First-principles data

When NbZrAl$_{4}$ [F$\bar{4}$3m, No. 216] is calculated with r2SCAN, the mass per unit volume is 4.872 g/cm^3, the mean nearest-neighbour distance is 2.749 Å, the lattice constant a is 7.357 Å and the ⟨d⟩ from the Nb site to its 16 NNs is 3.084 Å.
We ran r2SCAN on phosphorus(V) oxide [C2/c, No. 15] and found that its mass per unit volume is 3.277 g/cm^3, its mean nearest-neighbour distance is 1.584 Å, its lattice constant a is 11.76 Å, its cell parameter along the b axis is 5.325 Å, its c lattice constant is 5.056 Å and its lattice angle β of the conventional cell is 114.7 °. In experiments on P2O5 (M (rhombohedral), R3c), the density is 2.284 g/cm³ (293 K, pycnometry).
We ran r2SCAN on Cu2SnP2 [I-42d] and found that its mass per unit volume is 5.604 g/cm^3, its mean nearest-neighbour distance is 2.334 Å, its lattice constant a is 6.778 Å, its c lattice constant is 7.940 Å and its ⟨d⟩ from the Sn site to its 4 NNs is 2.524 Å.
When ordered Ba$_{0.5}$Ca$_{0.5}$Ta$_{0.5}$Nb$_{0.5}$O$_{3}$ [F$\bar{4}$3m, No. 216] is calculated with r2SCAN, the mass per unit volume is 6.841 g/cm^3, the mean nearest-neighbour distance is 2.183 Å, the lattice constant a is 8.100 Å and the ⟨d⟩ from the Ca site to its 12 NNs is 2.864 Å.
We ran r2SCAN on Ta$_{3}$Co$_{4}$Ge$_{4}$ [Immm, No. 71] and found that its mass per unit volume is 11.82 g/cm^3, its mean nearest-neighbour distance is 2.409 Å, its lattice constant a is 3.750 Å, its cell parameter along the b axis is 6.464 Å, its c lattice constant is 12.39 Å and its average distance from the Ta site to its first coordination shell is 2.740 Å.
When C$_{28}$H$_{32}$HgO$_{9}$ [C2, No. 5] is calculated with HSE06+D3, the mass per unit volume is 1.823 g/cm^3, the mean nearest-neighbour distance is 1.145 Å, the lattice constant a is 29.79 Å, the cell parameter along the b axis is 5.781 Å, the c lattice constant is 7.546 Å and the lattice angle β of the conventional cell is 91.37 °.
We ran r2SCAN on yttrium orthotantalate [P2$_{1}$, No. 4] and found that its mass per unit volume is 7.770 g/cm^3, its mean nearest-neighbour distance is 2.039 Å, its lattice constant a is 5.157 Å, its cell parameter along the b axis is 5.193 Å, its c lattice constant is 5.373 Å and its lattice angle β of the conventional cell is 97.41 °. Experiment gives YTaO4 (phase not stated) a density of 7.5 g/cm³ (Nb-activated phosphor).
We ran r2SCAN on Zr3Co2Cu [P4/mmm] and found that its mass per unit volume is 7.739 g/cm^3, its mean nearest-neighbour distance is 2.753 Å, its lattice constant a is 3.197 Å, its c lattice constant is 9.556 Å and its ⟨d⟩ from the Co site to its 8 NNs is 2.742 Å.